Within r2SCAN meta-GGA, LaZnSbO (P4/nmm) (at 300 K) is found to have a median MFP of heat-carrying phonons of 15 nm, a median group speed of heat-conducting phonon modes of 2.0 km s⁻¹ and a median lifetime of heat-carrying phonons of 7.7 ps.
Ca2TeSe (R-3m, No. 166) was studied in r2SCAN and r2SCAN+rVV10, where its electronic contribution to the dielectric constant equals 5.59, its ε0 − ε∞ equals 5.59, its optical refractive index equals 2.37, its optical birefringence equals 0.012, its R (below Eg) equals 0.165 and its electronic polarizability equals 16.6 Å³ per formula unit.
Within r2SCAN+U, MnSc2O4 (Fd-3m, No. 227) (calculated at 300 K) is found to have a median MFP of heat-carrying phonons of 100 nm, a median group speed of heat-conducting phonon modes of 3.8 km s⁻¹ and a median lifetime of heat-carrying phonons of 25 ps.
N-type conduction in InGaAl2O6 (C2/c, No. 15) was studied in r2SCAN + spin-orbit coupling, where its S at carrier concentration 1e+18 cm⁻³ and T = 900 K equals -504 uV/K, its S at carrier concentration 1e+19 cm⁻³ and T = 900 K equals -309 uV/K and its S at carrier concentration 1e+20 cm⁻³ and T = 900 K equals -134 uV/K.